OFR2 gives a Cu dopant on a Pt site in fluorite-type PtSn2 (1/8 substitution) a density of states within about 0.4 eV of the Fermi level of 0.363 states/eV per atom.
DFT-r2SCAN predicts that tetragonal SmTiGe [I4/mmm] (remark: doubtful: the cell isn't fully relaxed) has a calculated band gap of 0.00 eV.
DFT-PBEsol gives a neutral N interstitial defect in cubic NbIrCo4 [F-43m] (24 atoms/cell) a density of states within about 0.4 eV of the Fermi level of 1.327 states/eV per atom, a spin polarisation near the Fermi level of -37.46 %, a net spin moment of the cell of 17.74 μB and a largest spin moment on one atom of 1.317 μB.
DFT-r2SCAN predicts that the hexagonal MgTi2C (10-10) surface [P63/mmc] (13.3-Å-thick slab) has a work function of 3.18 eV.
PBEsol+D3(BJ) predicts that the (0001) surface of Au2Ga2Sb [P63/mmc] (19.2 Å film) (remark: doubtful: it includes the strain energy of another functional's geometry) has a surface energy of 1.15 J/m².
DFT-HSE06 predicts that monoclinic ordered Mg0.75Zn0.25O [Cm] has a formation energy of -2.42 eV per atom.
DFT-r2SCAN predicts that tetragonal Sr2GaNbO6 [I4/m] has a formation energy of -3.02 eV per atom.
DFT-r2SCAN predicts that a Zn dopant on a Tl site in orthorhombic Tl2AlF5 [Cmcm] (1/8 substitution) has a calculated widest gap near the Fermi level of 2.400 eV and a calculated gap between filled and empty levels of 1.431 eV.